First-principles data

- Hf3SSe5 in P3m1: DFT (LDA) E_f -1.39 eV/atom
- Sr3Fe2O5 in Immm: DFT-r2SCAN E_f -2.37 eV/atom
- ZrPt2Zn in P4/mmm: BLYP E_f -0.72 eV/atom
- InAlGa2AsSb3 in Pm: DFT-r2SCAN E_f -0.26 eV/atom
- ZrNbN2 in Pmma: PET-OMat-S (machine-learned potential) E_f -1.39 eV/atom
- Ti3V3Mo2WCo3 in Imm2: DFT-PBEsol E_f -0.19 eV/atom
- Sn2Ge3C in P3m1: DFT (LDA) (remark: doubtful: it includes the strain energy of another functional's geometry) E_f 0.43 eV/atom
- MgPbSi2Sb4 in I-4: AM05 (remark: doubtful: it relaxed to a cell whose proportions differ from the given one's by over 8%) E_f 0.15 eV/atom
- Ti2As3S in P4mm: DFT-r2SCAN E_f -0.78 eV/atom
- PbMg2H6 in P4/mmm: vdW-DF-C09 E_f 0.02 eV/atom
- LaTi2CoIr in Cmcm: DFT-r2SCAN E_f -0.51 eV/atom
- MgZnCuInS4 in I-4: DFT (LDA) E_f -0.89 eV/atom